First-principles data

Within harmonic transition-state theory on rev-vdW-DF2, the elementary step SiH<sub>2</sub>Cl* → SiH<sub>2</sub>* + Cl* on Si-terminated MoSi<sub>2</sub>(10-11) (hexagonal phase) (remark: this method missed its lab check on barriers; a pose with a barely broken bond is lower; the path may rise further; only an estimate, as no saddle converged) is found to have a decadic logarithm of the forward rate coefficient in s⁻¹ at 200 °C of 11.8, a decadic logarithm of the forward rate coefficient in s⁻¹ at 300 °C of 11.8 and a decadic logarithm of the forward rate coefficient in s⁻¹ at 400 °C of 11.8.
the Al(CH3)Cl2* fragmentation step giving AlCl2* + CH3* on an Mo(321) slab was studied in harmonic transition-state theory on r2SCAN+rVV10//rev-vdW-DF2 (remark: the same calculation in rev-vdW-DF2 missed its lab check on barriers), where its decadic logarithm of the forward rate coefficient in s⁻¹ at 200 °C equals 9.1, its decadic logarithm of the forward rate coefficient in s⁻¹ at 300 °C equals 9.8, its decadic logarithm of the forward rate coefficient in s⁻¹ at 400 °C equals 10.3, its common logarithm of the rate constant of the back reaction in s⁻¹ per site, at 300 °C and unit coverages equals 4.2 and its log10 of the fraction of gas-phase collisions with the surface that lead to reaction at 300 °C equals 0.0.
the elementary step CHC(C)O* → CCO* + CH* on Rh(211) at an O precoverage of 16.9 nm⁻² (surface cell area 1.07 nm²) was studied in harmonic transition-state theory on RPBE//rev-vdW-DF2 (remark: the surface itself rearranges; the layer rearranges into a higher form than its reference, and a lower one may exist; an adsorbed state may be short-lived; the layer has a lower arrangement that the search missed; may include a further rebuilding of the surface; the layer is metastable), where its decadic logarithm of the forward rate coefficient in s⁻¹ at 200 °C equals 3.5, its decadic logarithm of the forward rate coefficient in s⁻¹ at 300 °C equals 5.4 and its decadic logarithm of the forward rate coefficient in s⁻¹ at 400 °C equals 6.7.
Within harmonic transition-state theory on rev-vdW-DF2, dissociation of adsorbed SiH<sub>2</sub>Br<sub>2</sub> into SiHBr<sub>2</sub>* and H* on Si-terminated C54 TiSi<sub>2</sub>(111) (remark: this method missed its lab check on barriers; no saddle, as the path falls straight to the products) is found to have a decadic logarithm of the forward rate coefficient in s⁻¹ at 200 °C of 12.1, a decadic logarithm of the forward rate coefficient in s⁻¹ at 300 °C of 12.2, a decadic logarithm of the forward rate coefficient in s⁻¹ at 400 °C of 12.2, a common logarithm of the rate constant of the back reaction in s⁻¹ per site, at 300 °C and unit coverages of 7.5 and a log10 of the fraction of gas-phase collisions with the surface that lead to reaction at 300 °C of -0.1.
CH<sub>3</sub>CCH(ads) → CH<sub>3</sub>CC(ads) + H(ads) on the Ru(10-11) surface was studied in harmonic transition-state theory on optB88-vdW//rev-vdW-DF2 (remark: the same calculation in rev-vdW-DF2 missed its lab check on barriers), where its decadic logarithm of the forward rate coefficient in s⁻¹ at 200 °C equals 9.0, its decadic logarithm of the forward rate coefficient in s⁻¹ at 300 °C equals 9.7, its decadic logarithm of the forward rate coefficient in s⁻¹ at 400 °C equals 10.3, its common logarithm of the rate constant of the back reaction in s⁻¹ per site, at 300 °C and unit coverages equals 5.8 and its log10 of the fraction of gas-phase collisions with the surface that lead to reaction at 300 °C equals 0.0.
the surface reaction CHC(a) → C2(a) + H(a) on the Si termination of TiSi(210) (unit cell axes b < c < a) was studied in harmonic transition-state theory on RPBE//rev-vdW-DF2, where its decadic logarithm of the forward rate coefficient in s⁻¹ at 200 °C equals 1.5, its decadic logarithm of the forward rate coefficient in s⁻¹ at 300 °C equals 3.5, its decadic logarithm of the forward rate coefficient in s⁻¹ at 400 °C equals 5.0 and its common logarithm of the rate constant of the back reaction in s⁻¹ per site, at 300 °C and unit coverages equals 7.7.
loss of one H atom from adsorbed CH<sub>2</sub>CHCH to the surface, forming CHCHCH* and H*, on Si-terminated CoSi<sub>2</sub>(111) was studied in harmonic transition-state theory on optB88-vdW//rev-vdW-DF2 (remark: the same calculation in rev-vdW-DF2 missed its lab check on barriers), where its decadic logarithm of the forward rate coefficient in s⁻¹ at 200 °C equals 8.3, its decadic logarithm of the forward rate coefficient in s⁻¹ at 300 °C equals 9.2, its decadic logarithm of the forward rate coefficient in s⁻¹ at 400 °C equals 9.8 and its common logarithm of the rate constant of the back reaction in s⁻¹ per site, at 300 °C and unit coverages equals 8.9.
Al(CH<sub>3</sub>)* + H* → Al* + CH<sub>4</sub>* on the Al-terminated RuAl(100) surface was studied in harmonic transition-state theory on rev-vdW-DF2 (remark: this method missed its lab check on barriers; a lower minimum lies just before the saddle), where its log10 of the forward rate constant in s⁻¹ at 200 °C, per site at unit coverages equals -1.7, its log10 of the forward rate constant in s⁻¹ at 300 °C, per site at unit coverages equals 1.0 and its log10 of the forward rate constant in s⁻¹ at 400 °C, per site at unit coverages equals 2.8.
loss of one Cl atom from adsorbed TaCl<sub>3</sub> to the surface, forming TaCl<sub>2</sub>* and Cl*, on Si-terminated TaSi<sub>2</sub>(10-12) was studied in harmonic transition-state theory on optB88-vdW//rev-vdW-DF2 (remark: the same calculation in rev-vdW-DF2 missed its lab check on barriers; the surface itself rearranges; the saddle is mainly another motion than the bond's breaking), where its decadic logarithm of the forward rate coefficient in s⁻¹ at 200 °C equals 8.2, its decadic logarithm of the forward rate coefficient in s⁻¹ at 300 °C equals 9.0 and its decadic logarithm of the forward rate coefficient in s⁻¹ at 400 °C equals 9.6.
the reaction Ti(N(CH3)2)2Cl* → Ti(N(CH3)2)2* + Cl* on Al-terminated γ-TiAl(110) was studied in harmonic transition-state theory on r2SCAN+rVV10//rev-vdW-DF2 (remark: the same calculation in rev-vdW-DF2 missed its lab check on barriers; the energy of spin polarization is rev-vdW-DF2's; the slab's lower magnetic state isn't used), where its decadic logarithm of the forward rate coefficient in s⁻¹ at 200 °C equals 6.5, its decadic logarithm of the forward rate coefficient in s⁻¹ at 300 °C equals 7.7, its decadic logarithm of the forward rate coefficient in s⁻¹ at 400 °C equals 8.5 and its common logarithm of the rate constant of the back reaction in s⁻¹ per site, at 300 °C and unit coverages equals 11.6.
Within harmonic transition-state theory on rev-vdW-DF2, AlF<sub>2</sub>I* → AlF<sub>2</sub>* + I* on Al/Ni-terminated NiAl(110) (remark: this method missed its lab check on barriers; a bond is so stretched that an adsorbate may be little more than its pieces) is found to have a decadic logarithm of the forward rate coefficient in s⁻¹ at 200 °C of 10.8, a decadic logarithm of the forward rate coefficient in s⁻¹ at 300 °C of 11.1 and a decadic logarithm of the forward rate coefficient in s⁻¹ at 400 °C of 11.3.
the surface reaction Si<sub>3</sub>H<sub>8</sub>_ads → SiH<sub>3</sub>SiH<sub>2</sub>_ads + SiH<sub>3</sub>_ads on tetragonal WSi<sub>2</sub>(112), Si termination was studied in harmonic transition-state theory on rev-vdW-DF2 (remark: this method missed its lab check on barriers), where its decadic logarithm of the forward rate coefficient in s⁻¹ at 200 °C equals 6.9, its decadic logarithm of the forward rate coefficient in s⁻¹ at 300 °C equals 7.8, its decadic logarithm of the forward rate coefficient in s⁻¹ at 400 °C equals 8.4, its common logarithm of the rate constant of the back reaction in s⁻¹ per site, at 300 °C and unit coverages equals -4.4 and its log10 of the fraction of gas-phase collisions with the surface that lead to reaction at 300 °C equals -4.2.
the reaction Al(CH3CH(CH2)CH3)(iPr-amd)* → Al(iPr-amd)* + CH3CH(CH2)CH3* on Al/Co-terminated CoAl(110) (iPr-amd: N,N'-diisopropylacetamidinate) was studied in harmonic transition-state theory on RPBE//rev-vdW-DF2, where its decadic logarithm of the forward rate coefficient in s⁻¹ at 200 °C equals 13.0, its decadic logarithm of the forward rate coefficient in s⁻¹ at 300 °C equals 13.1, its decadic logarithm of the forward rate coefficient in s⁻¹ at 400 °C equals 13.1 and its common logarithm of the rate constant of the back reaction in s⁻¹ per site, at 300 °C and unit coverages equals 4.2.
the reaction Ir(CH2CHCCH2)(Cp)* → Ir(Cp)* + CH2CHCCH2* on Ir(211) was studied in harmonic transition-state theory on optB88-vdW//rev-vdW-DF2 (remark: the same calculation in rev-vdW-DF2 missed its lab check on barriers), where its decadic logarithm of the forward rate coefficient in s⁻¹ at 200 °C equals 10.6, its decadic logarithm of the forward rate coefficient in s⁻¹ at 300 °C equals 11.2, its decadic logarithm of the forward rate coefficient in s⁻¹ at 400 °C equals 11.6 and its common logarithm of the rate constant of the back reaction in s⁻¹ per site, at 300 °C and unit coverages equals 7.5.
Within harmonic transition-state theory on RPBE//rev-vdW-DF2, the reaction chain-C6* → 2 CCC* on Si-terminated IrSi(011) (axes b < a < c) (chain-C6: a chain of bare carbon atoms) is found to have a decadic logarithm of the forward rate coefficient in s⁻¹ at 200 °C of -4.9, a decadic logarithm of the forward rate coefficient in s⁻¹ at 300 °C of -1.9, a decadic logarithm of the forward rate coefficient in s⁻¹ at 400 °C of 0.2 and a common logarithm of the rate constant of the back reaction in s⁻¹ per site, at 300 °C and unit coverages of 8.3.
Within harmonic transition-state theory on r2SCAN+rVV10//rev-vdW-DF2, the elementary step SiCl<sub>2</sub>OCH(CH<sub>2</sub>N(CH<sub>3</sub>)<sub>2</sub>)(CH<sub>3</sub>)* → SiCl<sub>2</sub>* + dmap* over Si-terminated NiSi<sub>2</sub>(111) (dmap: 1-dimethylamino-2-propoxide) (remark: the same calculation in rev-vdW-DF2 missed its lab check on barriers) is found to have a decadic logarithm of the forward rate coefficient in s⁻¹ at 200 °C of 5.7, a decadic logarithm of the forward rate coefficient in s⁻¹ at 300 °C of 6.9, a decadic logarithm of the forward rate coefficient in s⁻¹ at 400 °C of 7.7 and a common logarithm of the rate constant of the back reaction in s⁻¹ per site, at 300 °C and unit coverages of 9.1.
the reaction cyclo[C(CH3)CH2CH2CH2CH2]* → cyclo[C(CH3)CH2CH2CH2CH]* + H* on Si-terminated PtSi(011) (axes b < a < c) was studied in harmonic transition-state theory on r2SCAN+rVV10//rev-vdW-DF2 (remark: the same calculation in rev-vdW-DF2 missed its lab check on barriers), where its decadic logarithm of the forward rate coefficient in s⁻¹ at 200 °C equals 1.5, its decadic logarithm of the forward rate coefficient in s⁻¹ at 300 °C equals 3.6, its decadic logarithm of the forward rate coefficient in s⁻¹ at 400 °C equals 5.1 and its common logarithm of the rate constant of the back reaction in s⁻¹ per site, at 300 °C and unit coverages equals -1.0.
Within harmonic transition-state theory on rev-vdW-DF2, dissociation of adsorbed cyclo[CH(SiH<sub>2</sub>)CHCHCHCH] into cyclo[CH(SiH)CHCHCHCH]* and H* on Ni/Si-terminated NiSi(111) (remark: this method missed its lab check on barriers; the surface itself rearranges; a lower path, on which other bonds change too, may exist) is found to have a decadic logarithm of the forward rate coefficient in s⁻¹ at 200 °C of 8.4, a decadic logarithm of the forward rate coefficient in s⁻¹ at 300 °C of 9.2, a decadic logarithm of the forward rate coefficient in s⁻¹ at 400 °C of 9.7 and a common logarithm of the rate constant of the back reaction in s⁻¹ per site, at 300 °C and unit coverages of 6.7.
the reaction Ta(N(CH3)2)* → Ta* + N(CH3)2* on Al-terminated Al3Ta(110) was studied in harmonic transition-state theory on r2SCAN+rVV10//rev-vdW-DF2 (remark: the same calculation in rev-vdW-DF2 missed its lab check on barriers; no saddle was found on the path), where its decadic logarithm of the forward rate coefficient in s⁻¹ at 200 °C equals 4.1, its decadic logarithm of the forward rate coefficient in s⁻¹ at 300 °C equals 5.5, its decadic logarithm of the forward rate coefficient in s⁻¹ at 400 °C equals 6.6 and its common logarithm of the rate constant of the back reaction in s⁻¹ per site, at 300 °C and unit coverages equals 12.0.
Within harmonic transition-state theory on optB88-vdW//rev-vdW-DF2, the splitting of surface-bound MoBr<sub>2</sub> into surface-bound MoBr and one bromine adatom on the (001) face of beta-Mo<sub>2</sub>N terminated by molybdenum and nitrogen (remark: the same calculation in rev-vdW-DF2 missed its lab check on barriers) is found to have a decadic logarithm of the forward rate coefficient in s⁻¹ at 200 °C of 8.2, a decadic logarithm of the forward rate coefficient in s⁻¹ at 300 °C of 8.9, a decadic logarithm of the forward rate coefficient in s⁻¹ at 400 °C of 9.5 and a common logarithm of the rate constant of the back reaction in s⁻¹ per site, at 300 °C and unit coverages of 9.5.
CH<sub>2</sub>NH* → CH<sub>2</sub>N* + H* on N/Ti-terminated TiN(100) was studied in harmonic transition-state theory on rev-vdW-DF2 (remark: this method missed its lab check on barriers), where its decadic logarithm of the forward rate coefficient in s⁻¹ at 200 °C equals 2.5, its decadic logarithm of the forward rate coefficient in s⁻¹ at 300 °C equals 4.3, its decadic logarithm of the forward rate coefficient in s⁻¹ at 400 °C equals 5.6, its common logarithm of the rate constant of the back reaction in s⁻¹ per site, at 300 °C and unit coverages equals 8.6 and its log10 of the fraction of gas-phase collisions with the surface that lead to reaction at 300 °C equals -3.4.
Within harmonic transition-state theory on optB88-vdW//rev-vdW-DF2, the reaction CpH* → (Cp)* + H* on Si-terminated MnP-type RhSi(011) (axes b < a < c) (remark: the same calculation in rev-vdW-DF2 missed its lab check on barriers) is found to have a decadic logarithm of the forward rate coefficient in s⁻¹ at 200 °C of 2.9, a decadic logarithm of the forward rate coefficient in s⁻¹ at 300 °C of 4.7, a decadic logarithm of the forward rate coefficient in s⁻¹ at 400 °C of 6.1, a common logarithm of the rate constant of the back reaction in s⁻¹ per site, at 300 °C and unit coverages of 6.1 and a log10 of the fraction of gas-phase collisions with the surface that lead to reaction at 300 °C of 0.0.
Within harmonic transition-state theory on r2SCAN+rVV10//rev-vdW-DF2, CH<sub>2</sub>NH(ads) → CH<sub>2</sub>N(ads) + H(ads) on the W(110) surface (remark: the same calculation in rev-vdW-DF2 missed its lab check on barriers) is found to have a decadic logarithm of the forward rate coefficient in s⁻¹ at 200 °C of 2.4, a decadic logarithm of the forward rate coefficient in s⁻¹ at 300 °C of 4.3, a decadic logarithm of the forward rate coefficient in s⁻¹ at 400 °C of 5.7, a common logarithm of the rate constant of the back reaction in s⁻¹ per site, at 300 °C and unit coverages of -2.2 and a log10 of the fraction of gas-phase collisions with the surface that lead to reaction at 300 °C of 0.0.
Within harmonic transition-state theory on rev-vdW-DF2, loss of one I atom from adsorbed NbI<sub>2</sub> to the surface, forming NbI* and I*, on Si-terminated NbSi<sub>2</sub>(10-12) (remark: this method missed its lab check on barriers; the surface itself rearranges) is found to have a decadic logarithm of the forward rate coefficient in s⁻¹ at 200 °C of 8.4, a decadic logarithm of the forward rate coefficient in s⁻¹ at 300 °C of 9.2 and a decadic logarithm of the forward rate coefficient in s⁻¹ at 400 °C of 9.7.
the I dissociation step SiIN(C(CH<sub>3</sub>)(NCH(CH<sub>3</sub>)<sub>2</sub>))(CH(CH<sub>3</sub>)<sub>2</sub>)(ad) → SiN(C(CH<sub>3</sub>)(NCH(CH<sub>3</sub>)<sub>2</sub>))(CH(CH<sub>3</sub>)<sub>2</sub>)(ad) + I(ad) on the Co/Si-terminated CoSi(100) slab was studied in harmonic transition-state theory on RPBE//rev-vdW-DF2, where its decadic logarithm of the forward rate coefficient in s⁻¹ at 200 °C equals 12.9, its decadic logarithm of the forward rate coefficient in s⁻¹ at 300 °C equals 13.0, its decadic logarithm of the forward rate coefficient in s⁻¹ at 400 °C equals 13.0 and its common logarithm of the rate constant of the back reaction in s⁻¹ per site, at 300 °C and unit coverages equals 10.5.
Within harmonic transition-state theory on rev-vdW-DF2, loss of one O atom from adsorbed CH<sub>3</sub>C(CH<sub>3</sub>)O to the surface, forming CH<sub>3</sub>CCH<sub>3</sub>* and O*, on Al-terminated Al<sub>3</sub>Ti(110) (remark: this method missed its lab check on barriers) is found to have a decadic logarithm of the forward rate coefficient in s⁻¹ at 200 °C of 11.5, a decadic logarithm of the forward rate coefficient in s⁻¹ at 300 °C of 11.9, a decadic logarithm of the forward rate coefficient in s⁻¹ at 400 °C of 12.1, a common logarithm of the rate constant of the back reaction in s⁻¹ per site, at 300 °C and unit coverages of 1.0 and a log10 of the fraction of gas-phase collisions with the surface that lead to reaction at 300 °C of 0.0.
the reaction C6H6* → cyclo[CCHCHCHCHCH]* + H* on Ru/Si-terminated CsCl-type RuSi(110) was studied in harmonic transition-state theory on r2SCAN+rVV10//rev-vdW-DF2 (remark: the same calculation in rev-vdW-DF2 missed its lab check on barriers; the barrier may be too low, as DFT didn't follow the whole path), where its decadic logarithm of the forward rate coefficient in s⁻¹ at 200 °C equals 2.6, its decadic logarithm of the forward rate coefficient in s⁻¹ at 300 °C equals 4.6, its decadic logarithm of the forward rate coefficient in s⁻¹ at 400 °C equals 6.0, its common logarithm of the rate constant of the back reaction in s⁻¹ per site, at 300 °C and unit coverages equals 5.7 and its log10 of the fraction of gas-phase collisions with the surface that lead to reaction at 300 °C equals -5.3.
the reaction CH2CHCC* → CHCHCC* + H* on Al/Rh-terminated RhAl(110) was studied in harmonic transition-state theory on r2SCAN+rVV10//rev-vdW-DF2 (remark: the same calculation in rev-vdW-DF2 missed its lab check on barriers), where its decadic logarithm of the forward rate coefficient in s⁻¹ at 200 °C equals 8.6, its decadic logarithm of the forward rate coefficient in s⁻¹ at 300 °C equals 9.2, its decadic logarithm of the forward rate coefficient in s⁻¹ at 400 °C equals 9.7 and its common logarithm of the rate constant of the back reaction in s⁻¹ per site, at 300 °C and unit coverages equals 7.5.